Simulation summary

r²SCAN gives a nearest-neighbor B_Si–Y_Hf pair in HfSiO₄ (I4₁/amd) (charge 0, Cs symmetry, atom: the defect's B, with 4 O as neighbours) a largest principal self-force constant with all other atoms frozen of 42.4 eV/Å², a middle eigenvalue of the on-site force-constant matrix with all other atoms held fixed of 39.1 eV/Å² and a lowest eigenvalue of the single-atom Hessian (all other atoms frozen) of 11.4 eV/Å².
rev-vdW-DF2 gives an ordered monolayer of the carboxylic acid C11H5F17O2 (R-COOH → RCOO* + ½ H2, R = 1H,1H,2H,2H-perfluorodecyl) on bare WC(0001), ending in W (grafting density 3.42 molecules/nm², 1 per simulation cell) (remark: a carboxylate has bent over, and binds through its carbon too) a number of tail bonds in the gauche conformation of 0 per cell, a mean count of surface attachment bonds of 5 per molecule, an average O–W bond length (molecule–surface) of 2.03 Å and an average C–W bond length (molecule–surface) of 2.52 Å.
RPBE ΔSCF on r2SCAN+rVV10 geometries predicts that a C atom (bonded to 3 H and N; one of 6 alike) of intact adsorbed ZrCp(NMe2)3 on bare Al(111) (coverage 0.91 per nm²) (remark: its lab check passed, but had no case like this; partly dissociated, with a bond stretched by over 18%; the hole is probably overscreened in this small cell) has a C 1s core-level binding energy (CLBE, Fermi-level reference, aligned to one measured peak) of 285.71 eV.
HSE06 on r2SCAN geometries gives an O atom (bonded to 1 In and 3 Zn; 3.08 Å from the defect) at interstitial H (charge -1; as H on metal; nearest metals Zn at 1.8 Å, In at 1.9 Å, In at 2.3 Å, Zn at 2.8 Å and Zn at 3.2 Å) in In-Zn-O in the amorphous phase (In:Zn at. ratio 1:2) (remark: such values missed their lab check; a learned potential made the glass; usually not the lowest form at this charge; includes a lasting rearrangement of the glass) a NQCC C_Q for ¹⁷O of -1.62 MHz.
DD-PBE0 on HSE06 geometries gives a nearest-neighbor Ti_Ga–Hᵢ pair in β-Ga₂O₃ (C2/m) (charge +1, spin 1/2, on the Ga site with 6 O at a mean 2.00 Å, about C1 symmetry, nucleus: Ti with 6 O at 1.95 to 2.21 Å, part of the defect and with the most spin) a Voronoi spin population of the atom of 0.910 electrons.
HISS gives Y_Ca in CaF₂ (Fm3̄m) (net magnetization 1 μB (q = 0), 0 μB (q = -1), metastable geometry for q = -1) (remark: one charge is never the lowest (negative U); one charge would lose its carrier to a band; from an extrapolated curve; such values missed their lab check) a Franck–Condon energy E_FC in final charge state -1, from the ground-state geometry of initial charge state 0 of 1.27 eV and a S_HR in charge state -1, from the geometry of charge state 0 of 29.
r2SCAN+rVV10 gives one Ne atom in a-LaAlO₃ (lowest-energy interstitial site of one cell, centre 2.43 Å from the nearest pristine host atom, shortest contact with the host Ne···O 2.57 Å) (remark: not checked against measurements; a learned potential made the glass) a solution energy E_sol (gas-phase reference, negative = bound) of 0.34 eV and an E_sol(with ZPE) − E_sol(without ZPE) of 0.04 eV.
scalar-relativistic LDA predicts that a neutral Lu atom interacting with a neutral Re atom in vacuum (lowest-energy electronic solution found, vs. two non-interacting atoms) (remark: not checked against measurements; lacks spin-orbit coupling, which matters here) has an interatomic potential at 1.8 Å of 0.218 eV, an interatomic potential at 2 Å of -2.681 eV and an interatomic potential at 2.2 Å of -3.524 eV.
r²SCAN predicts that interstitial He diffusion in AlTi₂C (P6₃/mmc) (remark: not checked against measurements) has a migration barrier for 3D diffusion without ZPE correction of 3.98 eV and an E_m (3D diffusion, with ZPE) of 4.04 eV.
LAK on r2SCAN geometries predicts that an In atom (bonded to 6 O and 1 H; to 6 O without the defect; 2.02 Å from the defect) at interstitial H (charge -1; as H on metal; nearest metals Ga at 1.5 Å, In at 2.0 Å, In at 2.8 Å, Ga at 3.1 Å and In at 3.5 Å) in amorphous In-Ga oxide (In:Ga = 1:1) (remark: such values missed their lab check, which had only other elements; a learned potential made the glass; usually not the lowest form at this charge) has a ¹¹⁵In C_Q of 192 MHz.
r2SCAN molecular dynamics gives the recoil ejection of N from the surface of TiN(111), with a full layer of O in the places of the next N (T = 0 K, cell area A = 0.93 nm², outward recoil ⊥ surface, N bound to 6 substrate Ti atoms, height −2.18 Å relative to the topmost atom) (remark: not checked against measurements) an estimated outward kinetic energy of the ejected N atom after a recoil of 18.31 eV of 1.51 eV.
binary-encounter-Bethe (BEB) theory on G0W0 levels//ωB97X-D3(BJ) predicts that gaseous In(OH2) (name: aquaindium) (remark: not checked against measurements) has a total electron-impact ionization cross section at 8 eV of 1.94 Å², a total electron-impact ionization cross section at 10 eV of 2.79 Å², a total electron-impact ionization cross section at 12 eV of 3.62 Å², a total electron-impact ionization cross section at 15 eV of 4.63 Å², a total electron-impact ionization cross section at 20 eV of 5.86 Å² and a total electron-impact ionization cross section at 30 eV of 7.40 Å².